Calculated properties

Crystal	Case	Theory	Remark	Defect transition level (+1/0) above E_V of In0.5Ga0.5As [eV]	E_c − E(+1/0), In0.5Ga0.5As [eV]	ε(+1/0) − E_VBM, a-Al2O3 [eV]	E_C − E_t (+1/0, a-Al2O3) [eV]
interstitial H near the interface of Al2O3 on cation-terminated In0.5Ga0.5As(001)	0.4 Å into the amorphous Al2O3 from interface 1, the upper cation-terminated (001) face of In0.5Ga0.5As against Al2O3, bonded to 1 O at charge +1, bonded to 1 In at charge -1	HSE06 hybrid DFT	one site in one model; one charge is only metastable; the H stays a proton, with its electrons on the stack's own atoms; a charge may be bound only by the small cell; this method missed its lab check	1.50	-0.98	3.84	1.59